DFT results

ferroelectric o-phase (Pca21) ZrO2 (001) layer between two grounded W (110) contacts, 8 cation planes thick, bcc W strained to fit the film, abrupt single-domain model, polarization counted from cubic fluorite, with 1/2 O added for each outermost cation at its top interface, at the bottom electrode / PBEsol with a finer k-mesh on r2SCAN+rVV10 geometries (remark: the same calculation in r2SCAN+rVV10 missed its lab check; includes any change in the interface's bonding) / electron barrier with polarization pointing away from the electrode minus that with it pointing toward the electrode: -0.36 eV
ferroelectric o-phase (Pca21) HfO2 (111) layer between two grounded Ru (0001) contacts, 6 cation planes thick, hcp Ru strained to fit the film, abrupt single-domain model, polarization counted from cubic fluorite, with 1/2 O added and 1/2 H added for each outermost cation at its top interface, at the top electrode / r2SCAN+rVV10 (remark: this method missed its lab check; includes any change in the interface's bonding) / electron barrier with polarization pointing away from the electrode minus that with it pointing toward the electrode: 0.17 eV / effective screening length λ: 0.023 Å
short-circuited metal-insulator-metal stack (metal: Cu(111), insulator: wurtzite Al0.86B0.14N(0001)), 8 cation layers, ordered zigzag chains of the minority cation, mismatch taken up by straining the fcc Cu, abrupt interfaces, no domain walls / LDA on r2SCAN+rVV10 geometries (remark: the same calculation in r2SCAN+rVV10 missed its lab check; the electrode is strained by up to 6.1%; includes any change in the interface's bonding) / electron barrier with polarization pointing away from the electrode minus that with it pointing toward the electrode: 0.60 eV
hexagonal wurtzite Al0.67Sc0.33N(0001) slab between the Ti-terminated (111) surfaces of two TiN electrodes shorted together, 8 cation planes thick, ordered alloy with zigzag chains of the rarer cation, rock-salt TiN strained to fit the film, abrupt single-domain model, with W in place of the metal of the electrode's first plane at its top interface, at the bottom electrode / LDA on r2SCAN+rVV10 geometries (remark: the same calculation in r2SCAN+rVV10 missed its lab check; the electrode is strained by up to 5.6%; an electrode reconstructed; includes any change in the interface's bonding) / electron barrier with polarization pointing away from the electrode minus that with it pointing toward the electrode: -0.89 eV